Simulation summary

amorphous Si₃N₄ surface with 4.3 NH₂ nm⁻² and 4.3 NH nm⁻², reaction [C2H4S2]H* + MoCl5 → [C2H4S2]MoCl4* + HCl at a full inhibitor layer of 1,2-ethanedithiol (bound by ethanedithiol + NH2* → C2H5S2* + NH3; 3.4 per nm²), surface cell area 1.16 nm²; r2SCAN+rVV10 (remark: one patch of a glass that a learned potential made; the reference layer relaxed to a lower form; the slab has a lower form); transition-state H–Cl distance (reacting atoms): 1.51 angstrom; transition-state Mo–S distance (reacting atoms): 2.50 angstrom; transition-state S–H distance (reacting atoms): 1.66 angstrom; transition-state Mo–Cl distance (reacting atoms): 2.68 angstrom
methylated a-SiO₂ (SiOCH model) with 2.8 Si-CH₃ and 1.4 OH per nm², reaction O-H* + MoCl5 → O-MoCl4* + HCl at a full inhibitor layer of bis(dimethylamino)dimethylsilane (bound by SiMe2(NMe2)2 + H* → SiC4H12N* + C2H7N; 0.7 per nm²), surface cell area 1.45 nm²; r2SCAN+rVV10 (remark: its electronic state is in doubt; one patch of a glass that a learned potential made; the slab may have a lower form); transition-state H–Cl distance (reacting atoms): 1.42 angstrom; transition-state Mo–O distance (reacting atoms): 2.04 angstrom; transition-state O–H distance (reacting atoms): 1.40 angstrom; transition-state Mo–Cl distance (reacting atoms): 2.66 angstrom
non-crystalline Al₂O₃ with 7.2 surface OH groups per square nanometer, reaction O-H* + MoO2Cl2 → O-MoO2Cl* + HCl at a full inhibitor layer of butylamine (bound by BuNH2 + OH* → C4H10N* + H2O; 3.6 per nm²), surface cell area 1.11 nm²; r2SCAN+rVV10 (remark: an unconfirmed saddle; one patch of a glass that a learned potential made; the slab has a lower form); transition-state H–Cl distance (reacting atoms): 1.54 angstrom; transition-state Mo–O distance (reacting atoms): 1.94 angstrom; transition-state O–H distance (reacting atoms): 1.20 angstrom; transition-state Mo–Cl distance (reacting atoms): 3.22 angstrom
amorphous WO3 with 4.1 OH per nm² (a model of tungsten's native oxide), reaction O-H* + MoO2Cl2 → O-MoO2Cl* + HCl at a full inhibitor layer of ethanol (bound by EtOH + OH* → C2H5O* + H2O; 3.4 per nm²), 1.46 nm² cell; r2SCAN+rVV10 (remark: one patch of a glass that a learned potential made); transition-state H–Cl distance (reacting atoms): 1.65 angstrom; shorter active Mo-O distance in the transition state: 1.95 angstrom; longer reacting Mo–O bond distance at the saddle point: 3.02 angstrom; transition-state O–H distance (reacting atoms): 1.13 angstrom; transition-state Mo–Cl distance (reacting atoms): 3.15 angstrom
non-crystalline TiO₂ with 4.1 surface OH groups per square nanometer, reaction O-H* + MoO2Cl2 → O-MoO2Cl* + HCl at a full inhibitor layer of 3-hexyne (bound by hexyne + H* → C6H11*; 2.7 per nm²), surface cell area 1.46 nm²; r2SCAN+rVV10 (remark: an unconfirmed saddle; one patch of a glass that a learned potential made); transition-state H–Cl distance (reacting atoms): 1.41 angstrom; transition-state Mo–O distance (reacting atoms): 2.12 angstrom; transition-state O–H distance (reacting atoms): 1.43 angstrom; transition-state Mo–Cl distance (reacting atoms): 3.59 angstrom
non-crystalline HfO₂ with 6.7 surface OH groups per square nanometer, reaction O-H* + MoCl5 → O-MoCl4* + HCl at a full inhibitor layer of aniline (bound by aniline + OH* → C6H6N* + H2O; 4.2 per nm²), less one molecule per cell,, surface cell area 1.19 nm²; r2SCAN+rVV10 (remark: one patch of a glass that a learned potential made); transition-state H–Cl distance (reacting atoms): 1.61 angstrom; shorter active Mo-O distance in the transition state: 2.01 angstrom; longer reacting Mo–O bond distance at the saddle point: 2.11 angstrom; transition-state O–H distance (reacting atoms): 1.13 angstrom; transition-state Mo–Cl distance (reacting atoms): 3.28 angstrom
Cu₂O(100) with bridging OH at an areal density of 5.6/nm², standing in for copper's native oxide, reaction O-H* + MoCl5 → O-MoCl4* + HCl at a full inhibitor layer of acetylacetone (enol) (bound by Hacac + OH* → C5H7O2* + H2O; 2.8 per nm²), less one molecule per cell,, surface cell area 1.43 nm²; r2SCAN+rVV10 (remark: an unconfirmed saddle); transition-state H–Cl distance (reacting atoms): 1.37 angstrom; transition-state Mo–O distance (reacting atoms): 2.00 angstrom; transition-state O–H distance (reacting atoms): 1.59 angstrom; transition-state Mo–Cl distance (reacting atoms): 2.67 angstrom